First-principles data

| Crystal | System | Functional | Remark | ⁶⁹Ga Fermi-contact hyperfine constant [MHz] | Principal ⁶⁹Ga hyperfine coupling constant of smallest magnitude [MHz] | Intermediate-magnitude ⁶⁹Ga A-tensor principal component [MHz] | Gallium-69 principal hyperfine parameter A of largest magnitude [MHz] |
|---|---|---|---|---|---|---|---|
| amorphous InGaZnO4 | Ga atom (neighbours O at 1.85, 1.85 and 1.88 Å; nearest metal Zn at 2.69 Å; 1.95 Å from the defect) with the most spin in its sphere at an O vacancy (charge +1; the missing O was bonded to 1 In, 1 Ga and 1 Zn; nearest metals Zn at 1.9 Å, Ga at 2.0 Å, In at 2.6 Å, Ga at 2.6 Å and In at 2.9 Å) | r²SCAN | not checked against measurements; a learned potential made the glass; it may ionize in a larger cell; this method's Ga and In couplings were 30 to 70% too small in two measured radicals; the isotropic part lacks core polarization; this form is never the stable one in HSE06 | 2010 | 1937 | 1938 | 2154 |
| Ga2O3 in the amorphous phase | Ga atom (neighbours O at 1.90, 1.94, 1.95, 1.97, 1.99 and 2.21 Å; nearest metal Ga at 2.94 Å; 4.88 Å from the defect) at an O vacancy (charge +1; the missing O was bonded to 3 Ga; nearest metals Ga at 1.9 Å, Ga at 2.0 Å, Ga at 2.2 Å, Ga at 3.1 Å and Ga at 3.3 Å) | HSE06 on r²SCAN geometries | not checked against measurements; a learned potential made the glass; this method's Ga and In couplings were 30 to 70% too small in two measured radicals; the isotropic part lacks core polarization; this form is never the stable one in HSE06 | 50.0 | 48.1 | 48.4 | 53.6 |